DFT results

- Y2Si2O7 (Fd-3m): DFT-PBEsol lowest zone-center optical phonon frequency (negative if imaginary) 74.21 1/cm, direction-averaged optical dielectric constant 4.086, n_avg (long-wavelength limit, mean over directions) 2.021, signed birefringence (nε − nω) 0.000; vs experimental value: Y2Si2O7 (phase not stated): refractive index 1.731 (at 589 nm, least principal value)
- AgInGa4S4Se4 (P-42m), +2.25% shear strain between [110] and [001]: DFT (r2SCAN) lowest zone-center optical phonon frequency (negative if imaginary) 38.63 1/cm